the MoCl4 adsorbate on a Mo/Si-terminated (110) slab of tetragonal MoSi2 was studied in rev-vdW-DF2 (remark: this method missed its lab check), where its adsorption energy (negative if bound) equals -5.08 eV and its formation energy (against Mo(s), HCl(g) and H2(g)) equals -5.55 eV.

An O atom (bonded to 1 In and 3 Ga; 2.75 Å from the defect) at an O vacancy holding two H (charge +2; as one H on metal and a hydroxyl; the missing O was bonded to 1 In and 2 Ga; nearest metals Ga at 1.9 Å, In at 2.2 Å, Ga at 2.5 Å, Ga at 2.8 Å and Ga at 3.6 Å) in amorphous InGaO_x (In/Ga = 1/2) was studied in r²SCAN (remark: not checked against measurements; a learned potential made the glass; without the cell's charged background, about 0.2 eV higher per unit of positive charge; with the core hole its sign may differ), where its initial-state O 1s binding-energy shift (relative to its element's mean in the defect-free film) equals 0.52 eV and its initial-state O 1s binding-energy shift (relative to the same atom without the defect) equals -0.05 eV.

NaCl-type GaN with 16.7% Li and 16.7% Ta substitution on the cation sublattice (relaxed lattice parameters and positions (zero stress), one Ga32Li8Ta8N48 SQS, no configurational averaging) was studied in r2SCAN+rVV10 (remark: this method missed its lab check), where its energy relative to the wurtzite phase equals 262.1 meV per formula unit.

Within r²SCAN, a Zn atom (bonded to 4 O; 2.58 Å from the defect) at an O vacancy holding two H (charge +2; as one H on metal and a hydroxyl; the missing O was bonded to 1 Ga and 3 Zn; nearest metals Ga at 1.8 Å, Zn at 1.9 Å, Zn at 2.5 Å, Ga at 3.2 Å and Zn at 3.2 Å) in amorphous GaZnO_x (Ga/Zn = 1/5) (remark: not checked against measurements; a learned potential made the glass; without the cell's charged background, about 0.2 eV higher per unit of positive charge; with the core hole its sign may differ) is found to have an initial-state Zn 1s binding-energy shift (relative to its element's mean in the defect-free film) of -0.02 eV and an initial-state Zn 1s binding-energy shift (relative to the same atom without the defect) of 0.26 eV.

Within PBEsol ΔSCF on r2SCAN geometries, the hydrogen–strontium complex (H_i–Sr_Hf) in HZO (space group Pc) (polar orthorhombic phase, Hf and Zr in alternate (001) planes, charge -3, atom: Sr with 7 O at 2.34 to 2.51 Å and 1 H at 2.40 Å, part of the defect) (remark: such values missed their lab check, which had only other elements) is found to have a core-level Sr 3d binding-energy shift (relative to Sr on Hf's site at charge -2) of 0.09 eV.

An In atom (bonded to 6 O; 3.35 Å from the defect) at an O vacancy with one H 2.1 Å away (charge -1; as H on metal; the missing O was bonded to 3 In and 1 Zn; the metals nearest to the vacant site are In at 1.6 Å, In at 1.8 Å, Zn at 2.4 Å, In at 2.8 Å and In at 3.5 Å) in amorphous In-Ga-Zn oxide (In:Ga:Zn = 10:1:1) was studied in r²SCAN (remark: such values missed their lab check, which had only other elements; a learned potential made the glass; it may ionize in a larger cell; metals trap two of the electrons, and in HSE06 such forms are almost never as stable as charge +1), where its quadrupole coupling C_Q of ¹¹⁵In equals -236 MHz and its field-gradient asymmetry η equals 0.31.

The etch step Cl2(g) → Cl (on 1 Al) + Cl (on 1 O), with the surface's Al-O formed (Cl2 breaking its Cl-Cl bond) on bare amorphous Al2O3 (1.11 nm² cell) was studied in transition-state theory on r2SCAN+rVV10 (remark: not checked against measurements; one patch of a glass that a learned potential made), where its log10 of the rate of crossing the barrier in s⁻¹ (from the gas at 1 Torr, per free site, 250 °C) equals 1.9, its log10 of the rate of crossing the barrier in s⁻¹ (from the gas at 1 Torr, per free site, 600 °C) equals 2.1, its log10 of the rate constant of crossing the barrier in s⁻¹ (from the adsorbed state, 25 °C) equals 1.2, its log10 of the rate constant of crossing the barrier in s⁻¹ (from the adsorbed state, 250 °C) equals 6.0 and its log10 of the rate constant of crossing the barrier in s⁻¹ (from the adsorbed state, 600 °C) equals 8.5.

Within ωB97X-D3(BJ), gas-phase ligand exchange between ZrHF3 and SiH4 to form ZrH2F2 and SiH3F is found to have an activation entropy at 298 K and 1 bar (from separated reactants, singlet path) of -144.6 J/(mol K) and a zero-point contribution to the activation enthalpy (from separated reactants, singlet path) of 10.1 kJ/mol.

the gas-phase protolysis SiH2Cl2 + H2 → SiH3Cl + HCl was studied in PW6B95-D3(BJ)//ωB97X-D3(BJ) (remark: the same calculation in ωB97M-V missed its lab check on activation energies), where its activation enthalpy at 298 K (from separated reactants, singlet path) equals 211.1 kJ/mol.

Within r2SCAN + Landauer transport, Ru at the fcc Cu Σ13(431)[-111] STGB (substitutional at Cu site, 1.02 solute atoms/nm²) (remark: this method missed its lab check on pure metals' clean boundaries; what a magnetic solute adds depends strongly on the functional; the functionals differ on the solute's moment; may not be converged) is found to have a specific resistance of one spin channel alone (spin up) of 0.489 fΩ m² and a specific resistance of one spin channel alone (spin down) of 0.713 fΩ m².

Within HSE, the zinc–manganese complex (Zn_Ga–Mn_Ga) in gallium(III) nitride (charge +1, spin 1, about Cs symmetry, nucleus: N with 1 Mn at 1.75 Å, 2 Ga at 2.02 Å and 1 Zn at 2.18 Å, 1.75 Å from the atom with the most spin) is found to have a net p spin on the atom (in its PAW sphere) of -0.063 electrons.

A Zn atom (bonded to 4 O; 3.68 Å from the defect) (the higher in coupling of 2 such) at interstitial H (charge +1; as a hydroxyl; nearest metals Zn at 2.4 Å, Zn at 2.5 Å, Zn at 2.5 Å, Zn at 2.7 Å and In at 3.2 Å) in amorphous InGaZnO_x (In/Ga/Zn molar ratio 1/1/4) was studied in LAK on r2SCAN geometries (remark: such values missed their lab check; a learned potential made the glass), where its quadrupole coupling C_Q of ⁶⁷Zn equals 15.1 MHz.

the 6-cation-layer unsupported (101) slab of anatase TiO2 (space group I41/amd) (2×1 cell with bare faces: 1 Al substituted for Ti, 1 H_i, 39 Å² cell, dopant layer = outermost cation layer) was studied in one-shot HSE06 on r2SCAN+rVV10 orbitals and geometries (remark: not checked against measurements; one-shot gaps come out too wide in this compound; the k-mesh can miss a band edge), where its electron affinity (face near the dopants) equals 3.70 eV, its electron affinity (far face) equals 4.27 eV and its calculated band gap (counting any surface states) equals 4.1 eV.

The reaction O-H* + AlH3(NMe3) → O-AlH2(NMe3)* + H2 (first ligand exchange) on (101) surface of α-cristobalite SiO2 with 4.9 Q³ silanols per nm² (periodic cell with a 1.63 nm² cross section) was studied in transition-state theory on RPBE//r2SCAN+rVV10 (remark: r2SCAN+rVV10 missed its lab check on barriers; this method's largest rise lies between other states), where its log10 of the rate of crossing the barrier in s⁻¹ (from the gas at 1 Torr, per free site, 100 °C) equals -7.5, its log10 of the rate of crossing the barrier in s⁻¹ (from the gas at 1 Torr, per free site, 200 °C) equals -5.9, its log10 of the rate of crossing the barrier in s⁻¹ (from the gas at 1 Torr, per free site, 300 °C) equals -4.8 and its log10 of the rate of crossing the barrier in s⁻¹ (from the gas at 1 Torr, per free site, 400 °C) equals -4.1.

One impact of a neutral 50 eV Ar atom on bare Si(111), with adatoms and rest atoms (2×2) (normal incidence, b = 1.28 Å and 1.35 Å to Si atoms at 1.3 Å and 1.8 Å below the top respectively, T_s = 0 K) was studied in RPBE on r2SCAN geometries (remark: not checked against measurements; not converged with the k-mesh; one trajectory, not a mean), where its lasting energy change (of the relaxed slab holding the Ar and whatever left it, at rest, over the untouched slab and the free projectile) equals 11.99 eV.

The reaction SiH2Cl2(g) → SiH2Cl* + Cl* (dissociative adsorption; SiH2Cl goes to the Ge atom and Cl to the Ga atom) at the two atoms of one dimer (bare Ge and bare Ga) on Ge(001)-(2×1) with all other surface sites capped by H (2.56 nm² slab cell) was studied in HSE06-D3(BJ)//r2SCAN+rVV10 (remark: not checked against measurements), where its adsorption energy before reaction (negative if bound) equals -0.69 eV.

A chlorine substitutional on carbon in 3C-silicon carbide (space group F-43m) (net magnetization 0 μB (q = +3), 1 μB (q = +2)) was studied in r²SCAN (remark: such values missed their lab check), where its emission width at 0 K (electron capture at charge +3) equals 0.27 eV and its emission width at 0 K (hole capture at charge +2) equals 0.28 eV.

A lanthanum substitutional on hafnium in ferroelectric orthorhombic hafnium dioxide was studied in DD-RSH-CAM (remark: less sure for a partly filled d or f shell; a charge may not be stable; the carriers may be the host's own; this method missed its lab check), where its transition level above valence band (+1/0) equals 1.30 eV.

Vacancy-mediated migration of palladium in Ni2Al3 (space group P-3m1) (occupying the Ni lattice site, associated with a missing Ni atom) was studied in r²SCAN (remark: this method missed its lab check; the whole cell distorts, so it may depend on the cell's size), where its activation energy of diffusion at a fixed vacancy concentration equals 2.59 eV.

Ir(Me-amd)(CO) + CH3OH → IrH(Me-amd)(CH3O)(CO) (oxidative addition, gas phase) (Me-amd: N,N'-dimethylacetamidinate) was studied in transition-state theory with Eckart tunneling on PBE0-D3(BJ)//ωB97X-D3(BJ) (remark: the same calculation in ωB97M-V missed its lab check on rates; overstated, as the saddle lies below the reactants; may be far slower at low pressure), where its log10 of the rate constant in cm³ molecule⁻¹ s⁻¹ (100 °C, high-pressure limit) equals -9.5, its log10 of the rate constant in cm³ molecule⁻¹ s⁻¹ (200 °C, high-pressure limit) equals -10.1, its log10 of the rate constant in cm³ molecule⁻¹ s⁻¹ (300 °C, high-pressure limit) equals -10.9 and its log10 of the rate constant in cm³ molecule⁻¹ s⁻¹ (400 °C, high-pressure limit) equals -11.4.

Nb migration by the vacancy mechanism in W2C (space group P-31m) (on W's site, paired with a vacancy of W) was studied in PBEsol on r2SCAN geometries (remark: not checked against measurements), where its solute-vacancy binding energy (positive if they attract) equals 0.03 eV.

Within harmonic transition-state theory on r2SCAN+rVV10//rev-vdW-DF2, the surface step AlH2(N(CH3)3)* → AlH2* + N(CH3)3* on the Al/Ru-terminated RuAl(110) surface (remark: the same calculation in rev-vdW-DF2 missed its lab check on barriers; the slab's lower magnetic state isn't used) is found to have a log10 of the forward rate constant in s⁻¹ (200 °C) of -6.1, a log10 of the forward rate constant in s⁻¹ (300 °C) of -2.8, a log10 of the forward rate constant in s⁻¹ (400 °C) of -0.5 and a log10 of the backward rate constant in s⁻¹ (300 °C, per site at unit coverages) of 2.5.

A recoiling Ga atom in GaP (space group F-43m) (bonded to 4 P, 144-atom cell at 0 K, kicked along [0.34 0.92 -1], 49° from pointing at a bonded neighbour, on a line that passes 1.0 Å from the Ga atom 3.7 Å ahead, one trajectory after a recoil of 11.9 eV) was studied in r2SCAN molecular dynamics, where its kinetic energy of the struck atom (at 59.97 fs) equals 2.57 eV, its kinetic energy of the struck atom (at 89.34 fs) equals 0.97 eV, its kinetic energy of the struck atom (at 131.08 fs) equals 0.19 eV, its kinetic energy of the struck atom (at 193.69 fs) equals 0.03 eV, its kinetic energy of the struck atom (at 292.82 fs) equals 0.01 eV and its kinetic energy of the struck atom (at 433.7 fs) equals 0.15 eV.

Within G0W0@ωB97X-D3(BJ)//ωB97X-D3(BJ), gaseous PHBr2 (name: dibromophosphine) (remark: not checked against measurements) is found to have a binding energy of occupied level 8 (counted from the highest, with levels of like energy grouped) of 24.5 eV and a binding energy of occupied level 9 (counted from the highest, with levels of like energy grouped) of 25.6 eV.

A gallium-on-arsenic antisite in gallium(III) arsenide (ground-state structure at each charge state q) was studied in DD-r2SCAN, where its transition level above valence band (-1/-2) equals 0.74 eV, its pressure coefficient of the transition level's height above the valence band (-1/-2) equals 9 meV/GPa and its pressure coefficient of the transition level's depth below the conduction band (-1/-2) equals 105 meV/GPa.

Within r²SCAN, the vacancy–carbon complex (V_N–C_N) in disilicon dinitride oxide (space group Cmc21) (in the q = +2 charge state) (remark: such values missed their lab check) is found to have an initial-state N 1s binding-energy shift from the perfect crystal (one atom 3.6 Å from the defect's centre, the higher in value of 2 sorts there) of 1.86 eV, an initial-state O 1s binding-energy shift from the perfect crystal (one atom 4.0 Å from the defect's centre) of 1.86 eV, an initial-state N 1s binding-energy shift from the perfect crystal (one atom 4.1 Å from the defect's centre) of 1.51 eV, an initial-state N 1s binding-energy shift from the perfect crystal (one atom 4.2 Å from the defect's centre) of 0.78 eV and an initial-state N 1s binding-energy shift from the perfect crystal (one atom 5.7 Å from the defect's centre) of 2.54 eV.

Within ωB97M-V//ωB97X-D3(BJ), gaseous Hf(vinyl)(NMe2)3 (name: tris(dimethylamido)(vinyl)hafnium) is found to have a N 2p share of the orbital emptied by vertical ionization of 67 %, a H 1s share of the orbital emptied by vertical ionization of 17 %, a Hf 5d share of the orbital emptied by vertical ionization of 7 %, a C 2p share of the orbital emptied by vertical ionization of 6 % and a root-mean-square radius of the orbital emptied by vertical ionization of 1.7 Å.

the gas-phase abstraction WF6 + GeH3 → WF5 + GeH3F was studied in ωB97M-V//ωB97X-D3(BJ), where its Eckart tunneling factor at the highest transition state (100 °C) equals 1.2, its Eckart tunneling factor at the highest transition state (200 °C) equals 1.1, its Eckart tunneling factor at the highest transition state (300 °C) equals 1.1 and its Eckart tunneling factor at the highest transition state (400 °C) equals 1.

Within r2SCAN+rVV10, the removal of one surface atom as SnF4(g) on previously adsorbate-free (110) face of rutile-structure SnO2 loaded with 7.0 HF per square nanometer (lateral cell area of 1.29 nm²) (remark: not checked against measurements; an upper bound; sensitive to the slab's thickness) is found to have a removal energy (at the easiest site found, with any ligands taken from the surface) of 5.16 eV.

Within G0W0@ωB97X-D3(BJ)//ωB97X-D3(BJ), gaseous SO(OH)2 (name: sulfurous acid) is found to have a binding energy of occupied level 7 (counted from the highest, with levels of like energy grouped) of 17.0 eV, a binding energy of occupied level 8 (counted from the highest, with levels of like energy grouped) of 17.7 eV and a binding energy of occupied level 9 (counted from the highest, with levels of like energy grouped) of 19.5 eV.

the protonolysis reaction Zr(OH)2Cl2(g) + H2O(g) → Zr(OH)3Cl(g) + HCl(g) was studied in ωB97M-V//ωB97X-D3(BJ), where its Eckart tunneling factor at the highest transition state (100 °C) equals 1, its Eckart tunneling factor at the highest transition state (200 °C) equals 1, its Eckart tunneling factor at the highest transition state (300 °C) equals 1 and its Eckart tunneling factor at the highest transition state (400 °C) equals 1.

Within HSE06-D3(BJ)//r2SCAN+rVV10, the reaction H2(g) + Cl* → H* + HCl(g) (exchange with a surface group; the molecule's H atom bonds to the surface group's Cl atom, and the rest of the molecule stays on the surface) at a surface Al atom on otherwise clean AlN(10-10) surface (H on an adjacent N, 1.23 nm² surface cell) (remark: not checked against measurements; no saddle was found) is found to have an activation barrier (from the adsorbed state) of 2.79 eV.